Computed values

1. gas-phase reaction CrF4 → CrF3 + F: a collision-limit estimate on ωB97M-V//PBE0-D3(BJ) (remark: not checked against measurements) upper limit of log10 k∞ (k∞ in s⁻¹) at 200 °C -22.1, upper limit of log10 k∞ (k∞ in s⁻¹) at 300 °C -15.2, upper limit of log10 k∞ (k∞ in s⁻¹) at 400 °C -10.4
2. MoO2(NH2)Br* → MoO2(HBr)(NH)* on the Mo/N-terminated β-Mo2N(001) surface: harmonic transition-state theory on optB88-vdW//rev-vdW-DF2 (remark: the same calculation in rev-vdW-DF2 missed its lab check on barriers; the program warned about an electronic state; only an estimate, as no saddle converged) base-10 logarithm of the forward reaction rate constant in s⁻¹ at 200 °C -13.4, base-10 logarithm of the forward reaction rate constant in s⁻¹ at 300 °C -8.4, base-10 logarithm of the forward reaction rate constant in s⁻¹ at 400 °C -4.9, log10(k_rev/s⁻¹) at 300 °C 13.1
3. the reaction cyclo[C(CHCH)CHCHCHCHCH]* + O* → cyclo[C(CCH)CHCHCHCHCH]* + OH* on Mo(110): RPBE//rev-vdW-DF2 barrier height from the separately adsorbed reactants 1.94 eV
4. SiC (carborundum) in P63mc, cleavage along the (10-10) plane, 4H polytype, cut between atomic planes 0.89 Å apart, with Si and C outermost on both sides: DFT-r2SCAN (remark: on a k-mesh that may miss the band edges) computed E_g with the two halves rigidly pulled apart by 1.05 Å 1.11 eV, computed E_g with the two halves rigidly pulled apart by 1.4 Å 0.40 eV, computed E_g with the two halves rigidly pulled apart by 1.9 Å 0.00 eV, computed E_g with the two halves rigidly pulled apart by 2.6 Å 0.23 eV, computed E_g with the two halves rigidly pulled apart by 3.6 Å 0.50 eV